First-principles data

Formula, Space group, Case, Theory, Remark, Result
the Ta adatom on Al-terminated D022 Al3Ta(101), -, "ideal cut, lowest-energy termination", RPBE + transition-state theory with r²SCAN vibrations, the same calculation in r2SCAN missed its lab check on pure metals' adatoms; its lowest form is Ta on Al's site plus Al adatom; a lower path may exist; this ideal face wouldn't be stable in equilibrium, "log10 of the in-plane defect diffusivity perpendicular to [010] in cm²/s at 300 °C -21.5; log10 surface mass diffusivity δD [cm³/s], stoichiometric crystal, across [010], 100 °C -42.0; log10 surface mass diffusivity δD [cm³/s], stoichiometric crystal, across [010], 300 °C -31.0; log10 surface mass diffusivity δD [cm³/s], stoichiometric crystal, across [010], 400 °C -27.9"
Ru adatom on the CsCl-type RuSi(211) surface with mixed Ru/Si termination, -, ideal cut, r²SCAN + transition-state theory with r²SCAN vibrations, this method missed its lab check on pure metals' adatoms; its lowest form is Ru on Si's site plus Si adatom; a lower path may exist; may include the magnetism of the slab's underside; uses lower magnetic states in which it wasn't relaxed; this ideal face wouldn't be stable in equilibrium, "log10 of the in-plane defect diffusivity perpendicular to [011̄] in cm²/s at 300 °C -15.9; log10 surface mass diffusivity δD [cm³/s], stoichiometric crystal, across [011̄], 100 °C -60.8; log10 surface mass diffusivity δD [cm³/s], stoichiometric crystal, across [011̄], 300 °C -42.7; log10 surface mass diffusivity δD [cm³/s], stoichiometric crystal, across [011̄], 400 °C -37.7"
niobium disilicide (NbSi₂), P6₂22, niobium monovacancy (V_Nb), PBEsol + transition-state theory with r²SCAN vibrations, the same calculation in r2SCAN missed its lab check on diffusion in compounds; a lower path may exist, base-10 logarithm of the point-defect diffusivity (cm²/s) at 300 °C for migration within the basal plane -42.3
surface Si vacancy on Ca/Si-terminated CaSi(001) (CrB structure), -, ideal cut, r²SCAN + transition-state theory with r²SCAN vibrations, this method missed its lab check on pure metals' adatoms; may not be converged with the cell's size; uses lower magnetic states in which it wasn't relaxed; this ideal face wouldn't be stable in equilibrium, base-10 logarithm of the defect diffusion coefficient (cm²/s) parallel to [100] at 300 °C -16.7
yttrium monosilicide (YSi), Cmcm, V_YV_Si, r²SCAN + transition-state theory with r²SCAN vibrations, this method missed its lab check on diffusion in compounds; a lower path may exist; uses lower magnetic states in which it wasn't relaxed, "log₁₀ of the defect's own diffusivity parallel to b (cm²/s, not multiplied by defect concentration) at 300 °C -17.1"
tantalum disilicide (TaSi₂), P6₂22, Si_Ta-V_Ta pair, PBEsol + transition-state theory with r²SCAN vibrations, the same calculation in r2SCAN missed its lab check on diffusion in compounds; a lower path may exist, "lg D of the migrating defect in the [001] direction (c axis), D in cm² s⁻¹, 300 °C -41.4"
Al vacancy on Al-terminated θ-CuAl2(110), -, top atoms shifted to the lowest form found in the cut's own cell, RPBE + transition-state theory with r²SCAN vibrations, the same calculation in r2SCAN missed its lab check on pure metals' adatoms; the path runs obliquely to this direction, "log10 of the in-plane defect diffusivity perpendicular to [11̄1] in cm²/s at 300 °C -7.5; log10 surface mass diffusivity δD [cm³/s], stoichiometric crystal, across [11̄1], 100 °C -23.0; log10 surface mass diffusivity δD [cm³/s], stoichiometric crystal, across [11̄1], 300 °C -18.7; log10 surface mass diffusivity δD [cm³/s], stoichiometric crystal, across [11̄1], 400 °C -17.4"
Al6Re, Cmcm, Al vacancy, PBEsol + transition-state theory with r²SCAN vibrations, the same calculation in r2SCAN missed its lab check on diffusion in compounds, "lg D of the migrating defect in the [100] direction (a axis), D in cm² s⁻¹, 300 °C -8.9"
the Sc vacancy on Al-terminated L12 Al3Sc(110), -, "ideal cut, lowest-energy termination", RPBE + transition-state theory with r²SCAN vibrations, the same calculation in r2SCAN missed its lab check on pure metals' adatoms; a lower path may exist, "base-10 logarithm of the defect diffusion coefficient (cm²/s) parallel to [001] at 300 °C -17.2; log10 of the surface mass-transport diffusivity δD (cm³/s) at 100 °C along [001], stoichiometric crystal -45.8; log10 of the surface mass-transport diffusivity δD (cm³/s) at 300 °C along [001], stoichiometric crystal -32.2; log10 of the surface mass-transport diffusivity δD (cm³/s) at 400 °C along [001], stoichiometric crystal -28.4"
Al₃Hf, I4/mmm, "aluminum interstitial (Alᵢ), D022 structure", PBEsol + transition-state theory with r²SCAN vibrations, the same calculation in r2SCAN missed its lab check on diffusion in compounds, base-10 logarithm of the point-defect diffusivity (cm²/s) at 300 °C for migration within the basal plane -11.8
scandium monosilicide (ScSi), Cmcm, silicon interstitial (Siᵢ), RPBE + transition-state theory with r²SCAN vibrations, the same calculation in r2SCAN missed its lab check on diffusion in compounds, "lg D of the migrating defect in the [001] direction (c axis), D in cm² s⁻¹, 300 °C -12.8"
Al₄Ca, I4/mmm, V_AlV_Ca, RPBE + transition-state theory with r²SCAN vibrations, "the same calculation in r2SCAN missed its lab check on diffusion in compounds; a lower path may exist; an unusually small prefactor, for which the harmonic approximation is untested", base-10 logarithm of the point-defect diffusivity (cm²/s) at 300 °C for migration within the basal plane -15.6
the Cu adatom on Al/Cu-terminated C2/m CuAl(100), -, "ideal cut, lowest-energy termination, cell with β = 125°", RPBE + transition-state theory with r²SCAN vibrations, the same calculation in r2SCAN missed its lab check on pure metals' adatoms; a lower form of the defect may exist; this ideal face wouldn't be stable in equilibrium, "base-10 logarithm of the defect diffusion coefficient (cm²/s) parallel to [01̄0] at 300 °C -4.5; log10 of the surface mass-transport diffusivity δD (cm³/s) at 100 °C along [01̄0], stoichiometric crystal -22.2; log10 of the surface mass-transport diffusivity δD (cm³/s) at 300 °C along [01̄0], stoichiometric crystal -18.2; log10 of the surface mass-transport diffusivity δD (cm³/s) at 400 °C along [01̄0], stoichiometric crystal -17.0"
PdAl, P2₁3, Pd_Al-V_Al pair, PBEsol + transition-state theory with r²SCAN vibrations, the same calculation in r2SCAN missed its lab check on diffusion in compounds, log10(D_defect / cm² s⁻¹) at 300 °C -12.3
Al vacancy on Al-terminated Cmmm Al2Ti(001), -, "ideal cut, lowest-energy termination, with the a axis shorter than b", r²SCAN + transition-state theory with r²SCAN vibrations, this method missed its lab check on pure metals' adatoms; uses lower magnetic states in which it wasn't relaxed; this ideal face wouldn't be stable in equilibrium, "log10 of the in-plane defect diffusivity perpendicular to [100] in cm²/s at 300 °C -7.3; log10 surface mass diffusivity δD [cm³/s], stoichiometric crystal, across [100], 100 °C -26.4; log10 surface mass diffusivity δD [cm³/s], stoichiometric crystal, across [100], 300 °C -20.3; log10 surface mass diffusivity δD [cm³/s], stoichiometric crystal, across [100], 400 °C -18.6"
the Zr adatom on Si/Zr-terminated CrB-type ZrSi(111), -, "ideal cut, lowest-energy termination", RPBE + transition-state theory with r²SCAN vibrations, the same calculation in r2SCAN missed its lab check on pure metals' adatoms; uses lower magnetic states in which it wasn't relaxed; the path runs obliquely to this direction, "base-10 logarithm of the defect diffusion coefficient (cm²/s) parallel to [11̄0] at 300 °C -9.8; log10 of the surface mass-transport diffusivity δD (cm³/s) at 100 °C along [11̄0], stoichiometric crystal -56.0; log10 of the surface mass-transport diffusivity δD (cm³/s) at 300 °C along [11̄0], stoichiometric crystal -39.9; log10 of the surface mass-transport diffusivity δD (cm³/s) at 400 °C along [11̄0], stoichiometric crystal -35.4"
iridium monosilicide (IrSi), Pnma, Si_Ir-V_Ir pair, r²SCAN + transition-state theory with r²SCAN vibrations, "this method missed its lab check on diffusion in compounds; the perfect crystal would probably distort at 0 K; a lower path may exist; the crystal distorts easily, so it may depend on the cell", "lg D of the migrating defect in the [001] direction (c axis), D in cm² s⁻¹, 300 °C -29.4"
dizirconium silicide (Zr₂Si), I4/mcm, zirconium monovacancy (V_Zr), PBEsol + transition-state theory with r²SCAN vibrations, the same calculation in r2SCAN missed its lab check on diffusion in compounds, "lg D of the migrating defect in the [001] direction (c axis), D in cm² s⁻¹, 300 °C -16.3"
"silicon adatom on a (112)-oriented, Si-terminated surface of ThSi₂-structure LaSi₂", -, "ideal cut, lowest-energy termination", r²SCAN + transition-state theory with r²SCAN vibrations, this method missed its lab check on pure metals' adatoms; a lower path may exist; this ideal face wouldn't be stable in equilibrium, base-10 logarithm of the defect diffusion coefficient (cm²/s) parallel to [1̄10] at 300 °C -14.3
Al adatom on Al-terminated L12 Al3Zr(110), -, "ideal cut, lowest-energy termination", RPBE + transition-state theory with r²SCAN vibrations, the same calculation in r2SCAN missed its lab check on pure metals' adatoms, "base-10 logarithm of the defect diffusion coefficient (cm²/s) parallel to [001] at 300 °C -8.3; log10 of the surface mass-transport diffusivity δD (cm³/s) at 100 °C along [001], stoichiometric crystal -24.7; log10 of the surface mass-transport diffusivity δD (cm³/s) at 300 °C along [001], stoichiometric crystal -19.5; log10 of the surface mass-transport diffusivity δD (cm³/s) at 400 °C along [001], stoichiometric crystal -18.0"
single Hf adatom on the Si-terminated (021) surface of C49-HfSi₂, -, ideal cut, r²SCAN + transition-state theory with r²SCAN vibrations, "this method missed its lab check on pure metals' adatoms; a lower path may exist; uses lower magnetic states in which it wasn't relaxed; another, rearranged cut of this plane is lower; this ideal face wouldn't be stable in equilibrium", "log10 of the in-plane defect diffusivity perpendicular to [100] in cm²/s at 300 °C -19.4; log10 surface mass diffusivity δD [cm³/s], stoichiometric crystal, across [100], 100 °C -64.6; log10 surface mass diffusivity δD [cm³/s], stoichiometric crystal, across [100], 300 °C -45.3; log10 surface mass diffusivity δD [cm³/s], stoichiometric crystal, across [100], 400 °C -39.9"
titanium disilicide (TiSi₂), Fddd, "silicon interstitial (Siᵢ), with a the shortest axis and c the longest", RPBE + transition-state theory with r²SCAN vibrations, the same calculation in r2SCAN missed its lab check on diffusion in compounds; the barrier is too low for transition-state theory, "lg D of the migrating defect in the [100] direction (a axis), D in cm² s⁻¹, 300 °C -3.4"
the Ru adatom on Al/Ru-terminated Os2Al3-type Ru2Al3(112), -, "ideal cut, lowest-energy termination", PBEsol + transition-state theory with r²SCAN vibrations, the same calculation in r2SCAN missed its lab check on pure metals' adatoms; this ideal face wouldn't be stable in equilibrium; uses lower magnetic states in which it wasn't relaxed, "base-10 logarithm of the defect diffusion coefficient (cm²/s) parallel to [1̄10] at 300 °C -14.5; log10 of the surface mass-transport diffusivity δD (cm³/s) at 100 °C along [1̄10], stoichiometric crystal -45.0; log10 of the surface mass-transport diffusivity δD (cm³/s) at 300 °C along [1̄10], stoichiometric crystal -32.9; log10 of the surface mass-transport diffusivity δD (cm³/s) at 400 °C along [1̄10], stoichiometric crystal -29.6"
the Al vacancy on Al-terminated D513 Ni2Al3(10-10), -, "ideal cut, lowest-energy termination", r²SCAN + transition-state theory with r²SCAN vibrations, this method missed its lab check on pure metals' adatoms, "base-10 logarithm of the defect diffusion coefficient (cm²/s) parallel to [010] at 300 °C -14.7; log10 of the surface mass-transport diffusivity δD (cm³/s) at 100 °C along [010], stoichiometric crystal -41.7; log10 of the surface mass-transport diffusivity δD (cm³/s) at 300 °C along [010], stoichiometric crystal -30.2; log10 of the surface mass-transport diffusivity δD (cm³/s) at 400 °C along [010], stoichiometric crystal -27.0"